Compound; Space group; System; Theory; Calculated widest DOS gap near the Fermi level EF [eV]; Calculated electronic gap between occupied and empty levels [eV]; net spin magnetic moment per cell [μ_B]; Maximum local spin moment [μ_B]
Ti2N2O; Cmc21; P at the O position (P_{O}), site fraction 1/6; HSE06; 1.593; 1.593; 1; 0.337